PBE0 predicts that pyrochlore In$_{2}$Ge$_{2}$O$_{7}$ (+1.5% (111) biaxial strain, out-of-plane dimension fixed) has a calculated smallest direct gap of 3.594 eV. In experiments on unstrained In2Ge2O7 (C2/m), the band gap is 4.43 eV. BEEF-vdW gives Hg2BeTe3 in P-3m1 a lowest optical phonon at the zone centre (negative if imaginary) of -93.28 cm⁻¹. BEEF-vdW gives HfZr2PdNi3Sb4 in Pm a density of states within about 0.4 eV of the Fermi level of 0.495 states/eV per atom. optPBE-vdW gives Zr$_{5}$Se$_{3}$S in #8 a calculated band gap of 0.00 eV. vdW-DF-cx predicts that PbGe2Br6 in C2/m (remark: doubtful: the cells may differ in a second way, such as a distortion that only some of them made, so their differences needn't come from the stated change) has an electron effective mass of 1.04 electron masses. HLE17 gives TaYbO$_{4}$ in #141 an electron effective mass of 1.14 electron masses. DFT (LDA) predicts that δ-TaN (remark: without LO-TO splitting) has a highest zone-center phonon of 420 cm⁻¹. DFT-PBEsol gives CmPt$_{2}$ in #227 (-0.5% strain applied along the [111] axis) (remark: doubtful) a spin polarisation near the Fermi level of -6.05 %. GW (G0W0 from r2SCAN) gives B$_{4}$P$_{3}$As in #156 ([11$\bar{2}$0], [1$\bar{1}$00] shear strain component = +3.6%) a calculated smallest direct gap of 2.923 eV. DFT (r2SCAN) gives tetragonal yttrium manganese iridium arsenide Y₂MnIr₄As₃ in No. 115 (remark: not the ground state; doubtful) a formation energy of -0.81 eV per atom. HSE06+BSE gives Al$_{2}$Bi$_{2}$BaO$_{7}$ in #155 (-3% strain along [0001], no Poisson relaxation) a binding energy of the lowest direct exciton of 0.711 eV, an energy of the lowest bright exciton of 3.877 eV and a refractive index at 589 nm with excitons of 2.043. DFT-PBEsol predicts that Ag$_{2}$Pt$_{5}$Zr in #139 has a lowest optical phonon at the zone centre (negative if imaginary) of 82.78 cm⁻¹. DFT-PBEsol gives AuRbCs$_{4}$O$_{2}$Se in #123 a shear modulus (Hill average) of 8.67 GPa, a Young's modulus (Hill average) of 22.99 GPa, an elastic constant C11 of 38.80 GPa, an elastic constant C12 of 8.78 GPa and an elastic constant C13 of 12.89 GPa. HSEsol gives AgNaKRbF$_{6}$ in #216 (lattice parameters set to RbKNaCuF$_{6}$ values) a calculated band gap of 0.00 eV. hybrid DFT (HSE06) predicts that CsFr$_{3}$BrCl$_{3}$ in #38 has a calculated band gap of 5.35 eV. hybrid DFT (HSE06) predicts that HfIn$_{2}$MgO$_{6}$ in #148 has a volume of 12.4 Å³ per atom. PET-OMat-S (machine-learned potential) gives CuV$_{11}$ in #71 a shear modulus (Hill average) of 25.93 GPa, a Young's modulus (Hill average) of 73.93 GPa, a Poisson's ratio (Hill average) of 0.426, a longitudinal speed of sound in a polycrystal of 5.564 km/s, a transverse speed of sound in a polycrystal of 2.002 km/s and an elastic Debye temperature of 285.4 K. SevenNet-0 (machine-learned potential) predicts that AlCuSe$_{2}$ in #31 has a shear modulus (Hill average) of 20.45 GPa, a Young's modulus (Hill average) of 54.71 GPa, a Poisson's ratio (Hill average) of 0.338, a longitudinal speed of sound in a polycrystal of 4.255 km/s, a transverse speed of sound in a polycrystal of 2.107 km/s and an elastic Debye temperature of 249.8 K. r2SCAN-L predicts that Ga$_{3}$Hf$_{2}$Si in #70 (remark: doubtful: it includes the strain energy of another functional's geometry) has a formation energy of -0.21 eV per atom. DFT-PBEsol predicts that Al₄Pt₅PdCe₂ in Cmmm (on the lattice of Ca2PdPt5Al4) has a magnetic moment of 0.13 μB per atom. MACE-MPA-0 (machine-learned potential) gives Ni$_{2}$CoTa$_{3}$Si$_{3}$ in #156 a formation energy of -0.17 eV per atom. SevenNet-l3i5 (machine-learned potential) gives Y$_{2}$SrF$_{8}$ in #123 a lowest optical phonon at the zone centre (negative if imaginary) of 69.30 cm⁻¹. mBJ gives Zn2LuSbO6 in C2/m a hole mass (harmonic mean over directions) of 1.711 m_e. r2SCAN+SOC gives Fe$_{3}$V in #221 (remark: doubtful) a density of states within about 0.2 eV of the Fermi level of 0.814 states/eV per atom, a largest spin moment on one atom of 2.175 μB and a largest orbital moment on one atom, in size of 0.060 μB.